Calculated properties

RuAl (Pm-3m), free-standing 1.12 nm thick (111) film, 13 atomic layers, both faces Al-terminated, with 6.5 N atoms/nm² adsorbed in an ordered layer on the top face, 300 K, current along [10-1], by projection on atomic spheres | r²SCAN (remark: the adsorbed layer is unstable against desorbing as molecules) | share of the ballistic conductance (layer 12 from the top, Ru) 19.5 % | share of the ballistic conductance (layer 13 from the top, Al) 1.7 %
(Mg, Si)-codoped w-AlN with Mg on 12.5% and Si on 12.5% of cation sites, stress-free, one quasi-random Al36Mg6Si6N48 cell | PBEsol | static permittivity perpendicular to c (at fixed strain) 8.60 | static permittivity along c (at fixed strain) 10.06
gas-phase dissociation Co(tBu-dad)⁻ → Co + tBu-dad⁻, tBu-dad: 1,4-di-tert-butyl-1,4-diazabutadiene | ωB97M-V//ωB97X-D3(BJ) (remark: not checked against measurements; a ground state's spin is unsure) | dissociation energy at 0 K 2.73 eV
vacant O site near the interface of amorphous Al2O3 on bixbyite-phase In2O3(001), 1.9 Å into the amorphous Al2O3 from interface 2, at a site bonded to 3 Al | HSE06 (remark: one site in one model; a lower structure may be missing; this method missed its lab check) | effective correlation energy U (charge +1) -1.26 eV
the reaction SiHBr* → SiH* + Br* on Si-terminated NbSi2(10-12) | optB88-vdW//rev-vdW-DF2 (remark: not checked against measurements) | reaction energy (each species adsorbed separately) -0.62 eV
clean AlN(10-10), O atom (in ClMoO2; bonded to Mo) of reacted MoO2Cl2 (split into ClMoO2 (on Al and N) and Cl (on Al)), coverage 1.08 per nm² | PBEsol ΔSCF on r²SCAN+rVV10 geometries (remark: its lab check passed, but had no case like this; other products may be lower) | core-level O 1s binding energy (from the vacuum level of the adsorbate-free surface, calibrated to one measured line) 535.38 eV
CH2N* → CH2* + N* on the Mo/N-terminated β-Mo2N(001) surface | harmonic transition-state theory on r²SCAN+rVV10//rev-vdW-DF2 (remark: the same calculation in rev-vdW-DF2 missed its lab check on barriers) | log10 of the forward rate constant in s⁻¹ (200 °C) -0.1 | log10 of the forward rate constant in s⁻¹ (300 °C) 2.3 | log10 of the forward rate constant in s⁻¹ (400 °C) 3.9 | log10 of the backward rate constant in s⁻¹ (300 °C, per site at unit coverages) -2.5
a-InGaZnO4 obtained at a quenching rate of 3 K ps⁻¹, O atom (bonded to 2 In and 1 Ga; 3.03 Å from the defect) at an O vacancy (charge 0; the missing O was bonded to 1 In and 2 Ga; nearest metals Ga at 1.5 Å, Ga at 1.7 Å, In at 2.4 Å, In at 3.2 Å and Ga at 3.6 Å) | HSE06 on r²SCAN geometries (remark: such values missed their lab check; a learned potential made the glass) | quadrupole coupling C_Q of ¹⁷O 4.87 MHz